Q: What does r²SCAN+rVV10 give for tetragonal Rb2CuRhBr6 [I4/m, #87]?
A: The energy of formation is -1.1 eV/atom.

Q: What does r2SCAN meta-GGA give for tetragonal YbIrIn5 [P4/mmm, #123]?
A: The energy of formation is -0.5 eV/atom.

Q: What does r2SCAN meta-GGA give for rhombohedral Nb3Co3Ni17P6 [R3m, #160]?
A: The energy of formation is -0.4 eV/atom.

Q: What does r²SCAN+rVV10 give for rhombohedral Ba2PdTe [R-3m, #166]?
A: The energy of formation is -1.2 eV/atom.

Task: estimate the r2SCAN meta-GGA result for Hg2MoO4 [Cmcm].
Answer: energy of formation -1.4 eV/atom

Task: estimate the r²SCAN+rVV10 result for Na2Bi5 [P4/mbm].
Answer: energy of formation -0.2 eV/atom

Task: estimate the r2SCAN meta-GGA result for rhombohedral Li2BaMg2Si2 [R-3m, #166].
Answer: energy of formation -0.4 eV/atom

Task: estimate the r2SCAN meta-GGA result for ZrNi3H4 [P-43m].
Answer: energy of formation -0.2 eV/atom

Task: estimate the HSE06 hybrid DFT result for tetragonal Be2PdS3 [P-4m2, #115].
Answer: energy of formation -1.0 eV/atom

Task: estimate the r²SCAN+rVV10 result for tetragonal KTlCl2 [P4/mmm, #123].
Answer: energy of formation -1.7 eV/atom

Q: What does r²SCAN+rVV10 give for Li3TiS3I [Pm]?
A: The energy of formation is -1.4 eV/atom.

Q: What does r²SCAN+rVV10 give for monoclinic VO2(ClO2) [Cc, #9]?
A: The energy of formation is -1.3 eV/atom.

Q: What does DFT (PBEsol) give for ZrCoAl5 [P4/mmm]?
A: The energy of formation is -0.5 eV/atom.

Task: estimate the r2SCAN meta-GGA result for trigonal CsAsTeO6 [P312, #149].
Answer: energy of formation -1.4 eV/atom

Task: estimate the r²SCAN+rVV10 result for TiV4B4P3 [P-6m2].
Answer: energy of formation -0.9 eV/atom

Task: estimate the r2SCAN meta-GGA result for cubic CaPtSi [F-43m, #216].
Answer: energy of formation -0.5 eV/atom

Q: What does r²SCAN+rVV10 give for tetragonal TiTcRuSb [P4/nmm, #129]?
A: The energy of formation is -0.6 eV/atom.

Task: estimate the r2SCAN meta-GGA result for orthorhombic ScGeB [Cmcm, #63].
Answer: energy of formation -0.5 eV/atom

Measurements on Na2O2 (P-62m) find a formation enthalpy of -510 kJ/mol (hexagonal, 298 K).
Task: estimate the r2SCAN meta-GGA result for hexagonal sodium peroxide (Na2O2) [P-62m, #189].
Answer: energy of formation -1.2 eV/atom

Q: What does r2SCAN meta-GGA give for tetragonal CaSnAs [P4/nmm, #129]?
A: The energy of formation is -0.9 eV/atom.

Task: estimate the r²SCAN+rVV10 result for BaAl2S4 [I422].
Answer: energy of formation -1.7 eV/atom

Task: estimate the DFT (PBEsol) result for BaIn2 [Imma].
Answer: energy of formation -0.5 eV/atom

Q: What does r²SCAN+rVV10 give for tetragonal Pb2ZrS4 [I4/mmm, #139]?
A: The energy of formation is -1.0 eV/atom.

Task: estimate the r2SCAN meta-GGA result for ThSi2-type barium digermanide.
Answer: energy of formation -0.6 eV/atom